Calculated properties

Q: What does HISS give for the BaOsF$_6$(11-20) surface (space group R-3m) (film thickness 7.5 Å)?
A: The ionisation energy is 7.55 eV.

Task: estimate the GGA-PBEsol result for a neutral O vacancy defect ($\mathrm{v_{O}}$) (5-fold site) in Ba$_2$AgSbO$_6$ (space group I4/m) (simulation box of 50 atoms) (remark: doubtful).
Answer: computed largest gap near E$_F$ 0.715 eV

Q: What does BEEF-vdW give for a neutral interstitial H atom ($\mathrm{H_{i}}$) in Si (space group P222$_1$) (relative to the pure elements, supercell of 72 atoms) (remark: doubtful: it includes the strain energy of another functional's geometry)?
A: The E$_f$ is 1.51 eV.

Task: estimate the PET-OMAD-S (machine-learned potential) result for the (110) surface of HfPdZn4 (space group P4/mmm) (10.6 Å film).
Answer: specific surface energy 1.40 J/m²

Task: estimate the GGA-PBEsol result for Pt-site Hf ($\mathrm{Hf_{Pt}}$) (site 1 of 2) in D024 TiPt$_3$ (1 out of 24).
Answer: DOS within ~0.4 eV of E$_F$ 0.582 states/eV per atom

Task: estimate the vdW-DF-cx result for Li$_4$Ta$_7$Nb$_5$O$_{32}$ (space group P1) (remark: doubtful).
Answer: electron effective mass m* 3.48 m_0

Task: estimate the r²SCAN result for the Y$_4$ScAg$_5$(110) surface (space group P4/mmm) (film thickness 5.0 Å).
Answer: average distance from each atom to its closest neighbor 2.880 Å, vertical distance between the film's topmost and bottommost nuclei 2.591 Å and minimum atomic pair distance r$_{min}$ 2.745 Å

Task: estimate the AM05 result for CaRh$_2$GaGe (space group I4mm).
Answer: DOS within ~0.4 eV of E$_F$ 0.408 states/eV per atom

Task: estimate the r2SCAN+SOC result for the Mg$_3$Y$_3$PtSi$_2$(10-10) surface (space group P-62m) (film thickness 18.6 Å).
Answer: work function φ 2.90 eV

Task: estimate the GGA-PBEsol result for a neutral Ru-on-W antisite in Ta2WRu (space group Fm-3m) (32-atom cell, from the pure elements).
Answer: E$_f$ -0.27 eV

Q: What does GGA-PBEsol give for the V$_3$Cr$_5$(110) surface (space group P4/mmm) (film thickness 8.1 Å)?
A: The computed VBM–CBM gap is 0.00 eV.

Q: What does r²SCAN give for ZrWMoN$_2$ (space group Cc)?
A: The V/N is 12.2 Å3/atom.

Task: estimate the EV93 result for Li4CuNCl2 (space group Immm).
Answer: computed VBM–CBM gap 1.52 eV

Task: estimate the LDA result for the Ca$_2$HfO$_4$(100) surface (space group Pbam) (film thickness 8.5 Å).
Answer: ionisation energy 5.96 eV

Task: estimate the r²SCAN result for Co3PtNi3 (space group P63/m).
Answer: unit-cell edge length a 6.704 Å, c-axis lattice parameter 4.111 Å, density 11.37 g/cm³, average distance from each atom to its closest neighbor 2.474 Å and minimum atomic pair distance r$_{min}$ 2.455 Å

Task: estimate the LDA result for a neutral Ir vacancy defect ($\mathrm{v_{Ir}}$) in IrAlF$_6$ (space group R-3) (simulation box of 32 atoms).
Answer: net magnetic moment of the simulation cell (spin only) 3 μB and highest spin magnetic moment among all atomic sites 0.611 μB

Q: What does GGA-PBEsol give for the La$_3$GeN(100) surface (space group P4/mbm) (film thickness 7.0 Å)?
A: The DOS within ~0.2 eV of E$_F$ is 1.246 states/eV per atom.

Q: What does r²SCAN give for a neutral Sn vacancy defect ($\mathrm{v_{Sn}}$) (site 1 of 2) in SnGe$_3$ (space group C2) (simulation box of 36 atoms)?
A: The average nearest-neighbor outward relaxation at the defect site is -0.442 Å and the maximum host-atom displacement is 0.570 Å.

Q: What does GGA-PBEsol give for a slab cut parallel to the (001) plane of LaCoGe$_2$ (slab thickness of about 8 Å)?
A: The computed VBM–CBM gap is 0.00 eV.

Task: estimate the HSE result for the LaCuO$_3$(110) surface (space group Pbcm) (film thickness 7.6 Å).
Answer: specific surface energy 1.04 J/m²

Q: What does r²SCAN give for Cd$_5$S$_3$Se$_2$ (space group Immm)?
A: The V/N is 21.4 Å3/atom.

As measured, undoped CdSnO3 (ilmenite, R-3) has a band gap of 3.07 eV.
Task: estimate the r2SCAN-L result for Cd-site Ta ($\mathrm{Ta_{Cd}}$) in ilmenite-type CdSnO$_3$ (1 out of 8).
Answer: computed largest gap near E$_F$ 0.806 eV and computed energy separation between the highest filled and lowest empty states 0.000 eV

Task: estimate the PET-OMAD-S (machine-learned potential) result for a neutral Ti vacancy defect ($\mathrm{v_{Ti}}$) (site 3 of 3) in NaTi$_5$Se$_8$ (space group C2/m) (relative to the pure elements, supercell of 28 atoms).
Answer: E$_f$ 2.50 eV

Q: What does rev-vdW-DF2 give for MgPt$_2$Ga (space group Fmmm)?
A: The computed VBM–CBM gap is 0.00 eV.

Task: estimate the GGA-PBEsol result for TiVNi$_2$Si$_3$Ge (space group C2/m) (remark: doubtful: the cell and its end members may not have kept one structure).
Answer: enthalpy of mixing ΔH$_{mix}$ from the I4/mmm end members TiVNi$_2$Si$_4$ and TiVNi$_2$Ge$_4$ 13.69 meV/atom

Task: estimate the HSE result for Ni8Al (space group I4/mmm).
Answer: total magnetic moment per atom 0.61 Bohr magnetons per atom

Task: estimate the HSE result for the AgAl(100) surface (space group P4/mmm) (film thickness 10.0 Å).
Answer: work function φ 4.18 eV

Task: estimate the EAM (force field) result for Fe$_8$Ni (space group I4/mmm).
Answer: compression modulus 198 GPa

Q: What does MACE-MPA-0 (machine-learned potential) give for Nb-site vanadium in Ti$_3$NbN (space group R-3m) (1 out of 7)?
A: The substitution energy is 0.08 eV.

Task: estimate the r²SCAN result for the Mn$_2$SnF$_6$(11-20) surface (space group P-31m) (film thickness 5.5 Å).
Answer: highest spin magnetic moment among all atomic sites 4.279 μB

Q: What does GGA-PBEsol give for a neutral Ca vacancy defect ($\mathrm{v_{Ca}}$) in CaPtN (space group P4$_2$/mmc) (relative to the pure elements, supercell of 24 atoms)?
A: The E$_f$ is 3.84 eV.

Task: estimate the r2SCAN+SOC result for Pt$_2$Te (space group P6$_3$/mmc).
Answer: DOS within ~0.2 eV of E$_F$ 0.478 states/eV per atom